silicon(IV) sulfide (space group Pa$\bar{3}$), (001)-oriented surface, 11.4 Å film by MS2 (remark: doubtful: the cells may differ in a second way, such as a distortion that only some of them made, so their differences needn't come from the stated change) → ionization energy 5.7 eV
germanium(II) sulfide, 2D form by DFT-r2SCAN → ionization energy 4.5 eV
aluminum orthotantalate (space group C2/m), (100)-oriented surface, 17.4 Å film by HSE06@PBE → ionization energy 8.9 eV
GaInSe$_{2}$ (space group R3m), 2D form, 2 layers by PBEsol+D3 (remark: doubtful) → ionization energy 5.2 eV
wurtzite mercury(II) selenide, (11$\bar{2}$0)-oriented surface, 8.7 Å film by DFT-HSE06 → ionization energy 5.9 eV; vs experiment: HgSe (F-43m): ionisation energy 5.8 eV (photoelectric threshold)
CdI2-type hafnium(IV) sulfide, 2D form, 3 layers by HSE06@PBE → ionization energy 6.9 eV
dibismuth tritelluride (space group R$\bar{3}$m), 2D form, 1 layer by r2SCAN+D4 → ionization energy 5.6 eV; vs experiment: Bi2Te3 (R-3m): ionisation energy 5.3 eV (photoemission threshold)
Al$_{4}$AsP$_{3}$ (space group Cm), (010)-oriented surface, 5.9 Å film by rSCAN → ionization energy 5.8 eV
AsGaInSb (space group P3m1), (11$\bar{2}$0)-oriented surface, 6.4 Å film by AM05 → ionization energy 4.8 eV
hexagonal germanium(IV) oxide, (0001)-oriented surface, 7.7 Å film by HSEsol → ionization energy 9.6 eV
indium gallium zinc oxide (space group R3m), (11$\bar{2}$0)-oriented surface, 6.6 Å film by revPBE+D3 → ionization energy 6.2 eV
PtS2 (space group P-3m1), sheet, 2 layers by LDA+SOC → ionization energy 5.7 eV
rhombohedral germanium(II) telluride, (11$\bar{2}$0)-oriented surface, 16.6 Å film by DFT (LDA) → ionization energy 4.9 eV
Al2NP (space group P3m1), (11-20) surface, 6.9 Å film by LAK → ionization energy 5.6 eV
rhombohedral lithium metaniobate (space group R3c), (11$\bar{2}$0)-oriented surface, 10.3 Å film by HSE06@PBE → ionization energy 8.1 eV
zinc blende GeSi, (110)-oriented surface, 3.9 Å film, hydrogen-capped by PBE0@PBE → ionization energy 5.7 eV
lithium hexafluorohafnate (space group P$\bar{3}$1m), (10$\bar{1}$0)-oriented surface, 12.9 Å film by DFT-PBEsol → ionization energy 8.8 eV
AlBN$_{2}$, 2D form by HSE06@PBE → ionization energy 6.3 eV
CdMg$_{2}$O$_{4}$Zn (space group Cm), (010)-oriented surface, 6.7 Å film by WC → ionization energy 5.6 eV
orthorhombic caesium lead bromide, (010)-oriented surface, 4.5 Å film by DFT-PBEsol → ionization energy 6.4 eV; vs experiment: CsPbBr3 (orthorhombic perovskite, Pnma): ionisation energy 5.3 eV (polycrystalline film, measured in air, photoelectron spectroscopy in air)
hafnium(IV) silicate (space group Cmmm), (010)-oriented surface, 6.6 Å film by DFT-PBEsol → ionization energy 7.3 eV
magnesium monoxide, (001)-oriented surface, 4.2 Å film by PBE+D3(BJ) → ionization energy 5.3 eV; vs experiment: MgO (Fm-3m): ionisation energy 9.1 eV (UPS)
hafnium(IV) oxide (space group P4$_{2}$/nmc), (101)-oriented surface, 8.8 Å film by DFT-r2SCAN → ionization energy 7.1 eV
InGa2Se3 (space group Cm), sheet, 1 layer by HSE06@PBE (remark: doubtful) → ionization energy 6.2 eV
Bi$_{2}$BrCl$_{2}$I$_{3}$, 2D form by DFT-PBEsol (remark: doubtful) → ionization energy 6.8 eV
AsIn$_{3}$P$_{2}$ (space group Imm2), (010)-oriented surface, 12.8 Å film by MS2 → ionization energy 5.2 eV
BiSbTe$_{3}$ (space group R3m), 2D form, 2 layers by r2SCAN+rVV10 (remark: doubtful) → ionization energy 4.9 eV
GeO$_{4}$Si (space group P2$_{1}$), (001)-oriented surface, 7.0 Å film by DFT-PBEsol → ionization energy 8.1 eV
indium mononitride, (11$\bar{2}$0)-oriented surface, 7.1 Å film by DFT-PBEsol → ionization energy 5.4 eV
SeTeW (space group Pnnm), 2D form, 2 layers by DFT (LDA) → ionization energy 5.0 eV
scandium orthoaluminate (space group C2/m), (001)-oriented surface, 12.8 Å film by DFT-PBEsol → ionization energy 6.1 eV
Sb2S3 (space group P-3m1), sheet, 2 layers by rev-vdW-DF2 → ionization energy 5.8 eV